The band of the antisymmetric Si-O stretch of O bonded to C and Si (mixed with the O-C stretch of CH2 bonded to C and O; skeletal bend at Si bonded to four O; one mode per cell) at the reacting site after the step O-H* + Si(OEt)4 → O-Si(OEt)3* + EtOH on amorphous InGaZnO₄ with 6.9 OH/nm² (computational cell 1.2 nm² in area) was studied in PBEsol (remark: not checked against measurements; one small patch, and a learned potential made the glass; the product may have lower forms), where its out-of-plane IR intensity per cell equals 0.0 km/mol.

The band of the C-C stretch of CH bonded to two C (mixed with the skeletal bend at CH bonded to two C; bend of CH bonded to two C; the 4th highest in wavenumber of 4 such; one mode per cell) at the reacting site after the step O-H* + SiPh(OMe)3 → O-SiPh(OMe)2* + MeOH on (101) surface of α-cristobalite SiO₂ with 4.9 Q³ silanols/nm² (computational cell 1.6 nm² in area) was studied in r²SCAN+rVV10 (remark: not checked against measurements; the product may have lower forms), where its out-of-plane IR intensity per cell equals 0.3 km/mol.

The band of the C-H stretch of CH bonded to two C and Hf (8 modes per cell) at the reacting site after the step Si-H* + Hf(MeCp)2Me(OMe) → Si-Hf(MeCp)2(OMe)* + CH4 on H-terminated Si(100)-(2×1) (one H per dimer atom) (computational cell 1.2 nm² in area) was studied in PBEsol (remark: not checked against measurements; the product may have lower forms; rough, from few k-points), where its infrared intensity per cell, sum of the two in-plane polarizations equals 22 km/mol.